We ran ωB97X-D3(BJ) on the product complex of the gas-phase protolysis Ru(acac)2(CO)2 + HI → Ru(acac)I(CO)2 + Hacac (singlet; Hacac: acetylacetone (enol), acac: acetylacetonate) and found that its Ru-O internuclear distance for the bond broken in going from reactants to products is 2.15 Å, its Ru-O MBO (bond broken on reaction) is 0.20, its H-I internuclear distance for the bond broken in going from reactants to products is 4.20 Å, its H-I MBO (bond broken on reaction) is 0.00, its r(Ru–I) for the bond made in the reaction is 2.65 Å and its MBO of the Ru–I bond that forms in the reaction is 1.00.

We ran ωB97X-D3(BJ) on the gas-phase protolysis Ru(CH3)Cp(CO)2 + CH3CH2OH → Ru(CH3CH2O)Cp(CO)2 + CH4 and found that its Ru–O internuclear separation for the new bond in the first-listed product is 2.01 Å, its Mayer's bond order for the new ruthenium-oxygen bond in the first-listed product is 0.76, its partial atomic charge (Hirshfeld) on Ru in product 1 is 0.39 e, its length of the new hydrogen–carbon bond in the second reaction product is 1.10 Å and its MBO of the newly formed H–C bond in product 2 is 1.00.